DFT results

compound & symmetry & system & lab value & functional & remark & result \\
\hline
Ba4GaO & #31 & neutral oxygen-site vacancy (V_O), periodic cell with 24 atoms & - & r2SCAN+D3(BJ) & - & DOS within ~0.4 eV of E_F 0.888 states/eV per atom \\
Rb2PdPtO4 & #6 & neutral rubidium-site vacancy (V_Rb) (next to 6 O and 3 Pt), periodic cell with 32 atoms & - & r²SCAN & doubtful: the average over energy may be far from the value at the Fermi level itself, and can even change the other way & DOS within ~0.4 eV of E_F 0.749 states/eV per atom \\
URhAl & #189 & - & ordered moment 0.94 μB (ZrNiAl type, for U, polarized neutron diffraction) & mBEEF & - & DOS within ~0.4 eV of E_F 1.510 states/eV per atom; spin polarization around the Fermi energy 55.92 %; largest on-site spin moment 2.085 μ_B \\
Nb2MoVS8 & #25 & neutral niobium-site vacancy (v_Nb) (site 2 of 2), periodic cell with 24 atoms & - & optB88-vdW & - & DOS within ~0.4 eV of E_F 0.580 states/eV per atom; spin polarization around the Fermi energy 5.53 %; net spin magnetic moment per cell 0.921 μ_B; largest on-site spin moment 0.437 μ_B \\
Ca2Cu3AlGe4 & #115 & neutral copper-on-germanium antisite (Cu_Ge) (site 1 of 3), periodic cell with 30 atoms & - & HSEsol & - & DOS within ~0.4 eV of E_F 0.219 states/eV per atom \\
NbMoPt2Al4 & #25 & neutral niobium-on-molybdenum antisite (Nb_Mo), periodic cell with 32 atoms & - & r2SCAN+SOC & doubtful: a reported test of magnetic order or of stability may not show what is said of it & DOS within ~0.4 eV of E_F 0.530 states/eV per atom \\
HfNi4P2 & P42/mnm & neutral P-on-Ni antisite, 28-atom cell & - & TM & - & DOS within ~0.4 eV of E_F 0.586 states/eV per atom \\
CuAu-type NbIr & - & - & - & r2SCAN-L & - & DOS within ~0.4 eV of E_F 0.827 states/eV per atom \\
CaY6Se8 & #225 & - & - & GGA-PBEsol & doubtful & DOS within ~0.4 eV of E_F 0.415 states/eV per atom \\
MAX-phase Nb2GaC & - & gold substituting for niobium (Au_Nb), 1 out of 16 & - & GGA-PBEsol & - & DOS within ~0.4 eV of E_F 0.411 states/eV per atom \\
YCo2P2 & #164 & bismuth substituting for phosphorus (Bi_P), 1 out of 12 & - & DFT-LDA & - & DOS within ~0.4 eV of E_F 0.702 states/eV per atom \\
Ti4GeSb7 & Pm & - & - & GGA-PBEsol & - & DOS within ~0.4 eV of E_F 0.407 states/eV per atom \\
Sc4FeGa3 & #123 & - & - & MS1 & - & DOS within ~0.4 eV of E_F 0.373 states/eV per atom \\
ScZr3Zn8 & #156 & - & - & r²SCAN & - & DOS within ~0.4 eV of E_F 0.870 states/eV per atom \\
Ti2CuSn & #123 & palladium substituting for copper (Pd_Cu), 1 out of 8 & - & r2SCAN+SOC & - & DOS within ~0.4 eV of E_F 0.976 states/eV per atom \\
BaPd5Ga2 & #71 & - & - & SOGGA & - & DOS within ~0.4 eV of E_F 0.321 states/eV per atom \\